Simulation summary

Q: What does ωB97M-V//ωB97X-D3(BJ) give for the gas-phase ion-pair formation e⁻ + WO(NH2)2 → WO(NH2)⁺ + NH2⁻ + e⁻ (remark: not checked against measurements; a ground state's spin is unsure)?
A: The reaction threshold energy from thermochemistry at 0 K is 11.69 eV.

Q: What does ωB97M-V//ωB97X-D3(BJ) give for the gas-phase dissociative ionization e⁻ + Me2SO2 → CH3SO2CH2⁺ (rearranged) + H + 2 e⁻ (parent molecule: dimethyl sulfone) (remark: not checked against measurements)?
A: The reaction threshold energy from thermochemistry at 0 K is 11.92 eV.